am-Ga<sub>2</sub>O<sub>3</sub>, Ga atom (bonded to 5 O; to 6 O without the defect; 2.14 Å from the defect) at an O vacancy (charge +2; the missing O was bonded to 3 Ga; nearest metals Ga at 2.1 Å, Ga at 2.1 Å, Ga at 2.3 Å, Ga at 2.7 Å and Ga at 3.1 Å) by LAK on r²SCAN geometries (remark: such values missed their lab check; a learned potential made the glass) => ⁷¹Ga quadrupole coupling C_Q (eQV_zz/h) -16.9 MHz
am-InGaZnO<sub>4</sub>, Ga atom (bonded to 4 O; 3.60 Å from the defect) at an O vacancy (charge +2; the missing O was bonded to 2 In and 1 Ga; nearest metals In at 2.3 Å, In at 2.5 Å, Ga at 3.0 Å, In at 3.2 Å and Ga at 3.4 Å) by r2SCAN (remark: such values missed their lab check; a learned potential made the glass) => ⁷¹Ga quadrupole coupling C_Q (eQV_zz/h) 30.3 MHz, electric-field-gradient (EFG) asymmetry η 0.80
a-InGaO (In:Ga = 1:1), Ga atom (bonded to 5 O; 2.75 Å from the defect) at an O vacancy holding two H (charge +2; as one H on metal and a hydroxyl; the missing O was bonded to 1 In and 2 Ga; nearest metals Ga at 1.6 Å, In at 2.1 Å, Ga at 2.7 Å, Ga at 3.0 Å and In at 3.2 Å) by HSE06 on r²SCAN geometries (remark: such values missed their lab check; a learned potential made the glass) => ⁷¹Ga quadrupole coupling C_Q (eQV_zz/h) 21.4 MHz
amorphous phase of In-Ga-Zn-O with 2:1:1 cation stoichiometry, Ga atom (bonded to 5 O; to 4 O without the defect; 3.49 Å from the defect) at interstitial H (charge -1; as H on metal; nearest metals Zn at 1.6 Å, In at 1.8 Å, In at 3.2 Å, In at 3.4 Å and Ga at 3.5 Å) by r2SCAN (remark: such values missed their lab check; a learned potential made the glass; usually not the lowest form at this charge; includes a lasting rearrangement of the glass) => ⁷¹Ga quadrupole coupling C_Q (eQV_zz/h) 15.5 MHz, electric-field-gradient (EFG) asymmetry η 0.84
amorphous phase of In-Ga-Zn-O with 1:3:2 cation stoichiometry, Ga atom (with a share of the trapped electrons; neighbours O at 1.89, 1.90 and 1.96 Å; nearest metal Ga at 2.49 Å; 2.37 Å from the defect) at interstitial H (charge -1; as a hydroxyl; nearest metals Zn at 2.3 Å, Ga at 2.4 Å, Ga at 2.4 Å, In at 2.8 Å and In at 3.2 Å) by r2SCAN (remark: such values missed their lab check; a learned potential made the glass; metals trap two of the electrons, and in HSE06 such forms are almost never as stable as charge +1; includes a lasting rearrangement of the glass) => ⁷¹Ga quadrupole coupling C_Q (eQV_zz/h) -18.2 MHz, electric-field-gradient (EFG) asymmetry η 0.43
amorphous In-Ga-Zn oxide (In:Ga:Zn = 1:4:1), Ga atom (with a share of the trapped electrons; neighbours O at 1.91, 1.94, 1.96 and 2.17 Å; nearest metal Ga at 2.96 Å; 1.65 Å from the defect) at an O vacancy (charge 0; the missing O was bonded to 3 Ga; nearest metals Ga at 1.5 Å, Ga at 1.7 Å, Ga at 2.3 Å, Ga at 3.1 Å and Zn at 3.1 Å) by HSE06 on r²SCAN geometries (remark: such values missed their lab check; a learned potential made the glass) => ⁷¹Ga quadrupole coupling C_Q (eQV_zz/h) -10.4 MHz, electric-field-gradient (EFG) asymmetry η 0.29
amorphous In-Ga-Zn oxide (In:Ga:Zn = 2:2:1), Ga atom (bonded to 4 O at 1.81 to 1.92 Å), defect-free, quenched sample 2 by HSE06 on r²SCAN geometries (remark: such values missed their lab check; a learned potential made the glass) => ⁷¹Ga quadrupole coupling C_Q (eQV_zz/h) 16.2 MHz
amorphous phase of In-Ga-Zn-O with 1:3:6 cation stoichiometry, Ga atom (bonded to 4 O; 2.42 Å from the defect) at interstitial H (charge -1; as a hydroxyl; nearest metals Ga at 2.4 Å, Zn at 2.6 Å, In at 2.7 Å, In at 2.7 Å and Zn at 3.0 Å) by LAK on r²SCAN geometries (remark: such values missed their lab check; a learned potential made the glass; metals trap two of the electrons, and in HSE06 such forms are almost never as stable as charge +1) => ⁷¹Ga quadrupole coupling C_Q (eQV_zz/h) 19.9 MHz
amorphous phase of In-Ga-Zn-O with 1:1:4 cation stoichiometry, Ga atom (bonded to 4 O; to 5 O without the defect; 1.98 Å from the defect) at an O vacancy (charge +2; the missing O was bonded to 1 In, 1 Ga and 2 Zn; nearest metals Ga at 2.0 Å, Zn at 2.1 Å, Zn at 2.6 Å, In at 2.7 Å and Zn at 3.2 Å) by LAK on r²SCAN geometries (remark: such values missed their lab check; a learned potential made the glass; includes a lasting rearrangement of the glass) => ⁷¹Ga quadrupole coupling C_Q (eQV_zz/h) 18.8 MHz